Calculated properties

bare TiN(100), surface Ti atom (bonded to 5 N, and to O of the adsorbate; level with the adsorbate-free surface's top heavy atom; one of 2 alike) beside reacted BuPO3H2 (split into C4H10O3P (on Ti) and H (on Ti)), coverage 0.56 per nm²; r2SCAN+rVV10 (remark: other products may be lower); minimum Ti–N bond length: 2.12 Å; maximum Ti–N bond length: 2.15 Å; Ti–O(ads) bond length: 2.02 Å
indium zinc oxide (amorphous, 5 In per 1 Zn), In atom (neighbours O at 2.10, 2.12, 2.15, 2.18 and 2.23 Å; nearest metal In at 3.04 Å; 2.2 Å from the defect) at an O vacancy with one H 3.6 Å away (charge 0; as H on metal; the missing O was bonded to 4 In; the metals nearest to the vacant site are In at 2.0 Å, In at 2.2 Å, In at 2.4 Å, In at 2.5 Å and In at 3.5 Å); r²SCAN (remark: not checked against measurements; a learned potential made the glass; it may ionize in a larger cell; this method's Ga and In couplings were 30 to 70% too small in two measured radicals; the isotropic part lacks core polarization; this form is never the stable one in HSE06); isotropic hyperfine parameter a for In-115: 765 MHz; ¹¹⁵In A-tensor principal value (smallest by absolute value): 732 MHz; ¹¹⁵In HFCC (intermediate-magnitude principal component): 732 MHz; ¹¹⁵In hyperfine coupling tensor principal component (largest in magnitude): 833 MHz
amorphous hydrogenated carbon (a-C:H) containing 36 at.% hydrogen (C₉₆H₅₄ model), reaction C=C + HCl → C(Cl)-CH of one molecule with one C=C bond, at one 1.34 Å bond picked for a low transition state, with the attacked C bonded to 3 C, and the double bond's other C to 1 H and 2 C at angles of 110° and 126° to the bond, before the molecule comes; r2SCAN+rVV10 (remark: the glass is a bond-switching model); net atomic charge on the attacked C (Bader): -0.16 e; Bader partial charge on the other double-bond C: 0.08 e
splitting of CH₃OH* into CH₃* and OH* on the silicon-terminated (021) face of ZrSi₂ (c the shortest axis, b the longest); rev-vdW-DF2 (remark: not checked against measurements); reaction energy relative to isolated adsorbed species, without coadsorbate interactions: -2.25 eV
Cl/Si(001)-(2×1) (fully covered apart from the reacting sites), band of the Si-Si stretch of SiH bonded to two Cl and Si (mixed with the motion of the slab's own bonds; symmetric Si-Cl stretch of Cl bonded to Si; one mode per cell) at the reacting site after the step SiHCl3(g) → SiHCl2* + Cl* (at the two atoms of one dimer (bare Si and bare Si)), 2.4 nm² cell; r2SCAN+rVV10 (remark: the product may have lower forms); average length of the bonds undergoing the stretching vibration: 2.364 Å; Cartesian interatomic force constant along the bond: 8.1 eV/Å²
Fe monomer on Ir(100); GGA-PBEsol (remark: the same calculation in r2SCAN+rVV10 missed its lab check on metal adatoms); adatom binding energy relative to the free atom (negative = bound): -5.842 eV
indium gallium oxide (amorphous, 2 In per 1 Ga), O atom (bonded to 1 In and 2 Ga; 3.38 Å from the defect) at an O vacancy (charge +2; the missing O was bonded to 3 In and 1 Ga; nearest metals In at 2.4 Å, Ga at 2.5 Å, In at 2.5 Å, In at 2.6 Å and Ga at 3.3 Å); r²SCAN (remark: such values missed their lab check; a learned potential made the glass; includes a lasting rearrangement of the glass); electric quadrupole coupling constant C_Q of the O-17 nucleus: 6.07 MHz; EFG asymmetry parameter η: 0.11
Si2CN4 [Aea2], Cu on Si's site, with the pure elements as reservoirs; rev-vdW-DF2 with HSE06 band edges (remark: not checked against measurements); defect formation energy at mid-gap: 5.79 eV; lowest-formation-energy charge state at midgap: -2 e
bare Re(0001), etch step CHF3(g) → CHF2 (on 3 Re) + F (on 1 Re) (CHF3 breaking its C-F bond), 1.05 nm² cell; rev-vdW-DF2//r2SCAN+rVV10 (remark: not checked against measurements); E_ads of the reactant prior to reaction (more negative = stronger binding): -0.15 eV; energy change from the separated reactants to the product: -0.46 eV; relative energy of the most energetically favourable product found for the same dissociation (separated reactants taken as zero, bonding possibly unlike that in the equation): -0.54 eV
Hf(NMe2)4 adsorbed on AlN(10-10), with one OH on each top Al and one H on each top N, coverage 1.08 per nm², reacted: split into HfC6H18N3 (on O) and C2H7N (with H from the surface, unbound), 1 Hf-N bond opened; HSE06-D3//r2SCAN+rVV10 (remark: not checked against measurements; the surface is metastable, as it has a lower form; other products may be lower); adsorption energy with surface reaction, referenced to the gas-phase molecule (exothermic negative): -2.52 eV
Ge(111), with one H on each top Ge atom, etch step (*Ge)GeF3 + H(g) → *Ge• + GeHF3(g) (H• breaking the last Ge-Ge back bond), 1.25 nm² cell; r2SCAN+rVV10 (remark: not checked against measurements); ΔE (separated reactants → separated products): -0.77 eV; ΔE_rxn (separated reactants → adsorbed products, before desorption): -1.05 eV; product desorption energy: 0.29 eV
chlorinated monoclinic HfO2(-111), with 2.3 terminal Cl and 6.9 bridging Cl per nm², etch step *HfCl2 + *O + HF(g) + HF(g) → *HfCl2-F + *O-H + HF(g), where F is shared with Hf (HF splitting its H-F bond over HfCl2 and O, with a second HF as the proton's relay), at a site where one Hf atom starts bonded to O at 1.98, O at 2.03, O at 2.06, O at 2.17, O at 2.31, Cl at 2.42, Cl at 2.73 Å, 1.31 nm² cell; r2SCAN+rVV10 (remark: includes the strain of a crowded layer); Hf-F distance of the newly formed bond in the product: 2.24 Å; O-H distance of the newly formed bond in the product: 0.98 Å